1. LaNa3Np2Te6 in No. 12: r2SCAN+rVV10 mean Bader charge (Na) 0.86 e, mean Bader charge (La) 1.74 e, mean Bader charge (Np) 1.68 e, mean Bader charge (Te) -1.28 e
2. MnH2P2O7 in C2/c, at 600 K: r2SCAN+U heat capacity weighted anharmonic linewidth percent of frequency 5.6
3. PtRh9V2 in No. 123: r²SCAN field gradient Vzz (Pt) 1.89 ×10²¹ V/m², field gradient's asymmetry (Pt) 0.00
4. Cmce CoGe2(110) on I-42d ZnSiAs2(101): r2SCAN+rVV10 (remark: this method failed a lab check: work of separation) work of separation 1.65 J/m²
5. IrNi2W in No. 59: r²SCAN field gradient's asymmetry (W) 0.21
6. Ba2LaNbO6 in No. 12, F incorporated on the O sublattice (FO), most favourable growth environment for this defect, position 4i, (x, y, z) = (0.27, 0, 0.2): r2SCAN with HSE06 band edges (remark: further charges may be stable) formation energy with Fermi level in mid gap -1.03 eV
7. MnNi4Zn3 in R-3m: r2SCAN + spin-orbit coupling orbital moments (spins along c, Mn) 0.016 μB, orbital moments (spins along a, Mn) 0.018 μB
8. CmVO4 in I41/amd: r2SCAN + spin-orbit coupling magnetic anisotropy constant 2.20 MJ/m³, magnetic anisotropy energy 1.2 meV per magnetic atom
9. ordered Mg0.25Zn0.75Au in No. 123, Mössbauer hyperfine parameters of 197Au: r²SCAN quadrupole splitting (Au) 0.38 mm/s, field gradient Vzz (Au) 3.33 ×10²¹ V/m², field gradient's asymmetry (Au) 0.64
10. bcc sodium: LAK Debye temperature 158 K; vs experiment: Debye temperature 158 K (bcc)
11. O5SrTi2 in No. 5: r²SCAN rms displacement along one axis at 298 K (Sr) 0.105 Å, rms displacement along one axis at 298 K (Ti) 0.068 Å, rms displacement along one axis at 298 K (O) 0.092 Å
12. IrO6Rh2 in No. 58, Mössbauer hyperfine parameters of 193Ir: r²SCAN quadrupole splitting (Ir) -4.65 mm/s, field gradient Vzz (Ir) -26.9 ×10²¹ V/m², field gradient's asymmetry (Ir) 0.88
13. Cu2PtSc2 in No. 71: r²SCAN field gradient Vzz (Pt) 25.1 ×10²¹ V/m², field gradient's asymmetry (Pt) 0.82
14. FeAu4 in I4/mmm: r2SCAN + spin-orbit coupling magnetic anisotropy constant 0.73 MJ/m³, magnetic anisotropy energy 0.38 meV per magnetic atom, magnetic anisotropy field 4.1 T, magnetic hardness parameter 2.14, bound on the energy product 40 kJ/m³
15. Sc2TiCo5Si2 in P4/mbm: r2SCAN + spin-orbit coupling magnetic anisotropy constant -0.23 MJ/m³, magnetic anisotropy energy -0.038 meV per magnetic atom
16. holmium chromate in No. 98: r2SCAN+U rms displacement along one axis at 298 K (Ho) 0.067 Å, rms displacement along one axis at 298 K (Cr) 0.065 Å, rms displacement along one axis at 298 K (O) 0.094 Å